Computed values

Ag₄MoO₈W [F4̄3m, #216]
functional: SCAN+rVV10
mean electron effective mass: 0.66 electron masses

Bi₂CaO₆ [P3̄1m, #162]
functional: mTASK
mean electron effective mass: 0.53 electron masses

GaAl2AsSb2 [Cm]
functional: N12
mean electron effective mass: 0.19 electron masses

BeZn2SeTe2 [P3m1]
functional: BEEF-vdW
mean electron effective mass: 0.13 electron masses

CdGeLi₂S₄ [Fmm2, #42]
functional: BLYP+D3
mean electron effective mass: 0.25 electron masses

Sr4CaS5 [I4/mmm]
functional: DFT-PBEsol
remark: doubtful
mean electron effective mass: 0.40 electron masses

CuOSY [P4/nmm, #129]
functional: hybrid DFT (HSE06)
mean electron effective mass: 0.34 electron masses

BrHIY [P3̄m1, #164]
functional: rVV10
remark: doubtful: differences from other cells or methods may come from unequal k-meshes, smearings or other settings
mean electron effective mass: 0.89 electron masses

AgBC₄N₂P₂ [Cmm2, #35]
functional: DFT-PBEsol
remark: doubtful
mean electron effective mass: 3.04 electron masses

MgSe₄Ta₂ [Pnnm, #58]
functional: SOGGA
mean electron effective mass: 0.48 electron masses

IScTe [Pmmn, #59], 2D sheet, 1 layer
functional: HSE06+D3
remark: doubtful
mean electron effective mass: 0.46 electron masses

Ge₂O₁₆Si₄SnZr [Cm, #8]
functional: DFT (r2SCAN)
mean electron effective mass: 0.49 electron masses

InGa3As2Sb2 [Cm]
functional: hybrid DFT (HSE06)
remark: doubtful: the gap is so narrow that the bands may be inverted
mean electron effective mass: 0.03 electron masses

Br₂Cl₂Cs₂Mg [I4/mmm, #139]
functional: DFT-PBEsol
mean electron effective mass: 0.38 electron masses

C₂SiTi [P3m1, #156]
functional: DFT-PBEsol
remark: doubtful
mean electron effective mass: 0.26 electron masses

RbLiBr2 [Immm]
functional: DFT-PBEsol
mean electron effective mass: 0.36 electron masses

Hf₂NiPtSi₂ [R3m, #160]
functional: DFT-PBEsol
mean electron effective mass: 1.29 electron masses

BiO₈SbSc₂ [Cmmm, #65]
functional: HISS
mean electron effective mass: 0.36 electron masses

BaPbO2 [Pmc21]
functional: r2SCAN+D3(BJ)
remark: doubtful
mean electron effective mass: 0.56 electron masses

Sr4BiBr5 [C2/m]
functional: DFT-PBEsol
mean electron effective mass: 0.30 electron masses

AlGaSe₃ [Cmc2₁, #36]
functional: rMGGAC
mean electron effective mass: 0.58 electron masses

Al₂As₃BIn₂P₂ [Cm, #8]
functional: DFT (r2SCAN)
mean electron effective mass: 0.39 electron masses

O₄PbZr [I4₁/a, #88]
functional: DFT-PBEsol
mean electron effective mass: 0.36 electron masses

Cu₄GeS₈SiZn₂ [C2, #5]
functional: hybrid DFT (HSE06)
mean electron effective mass: 0.29 electron masses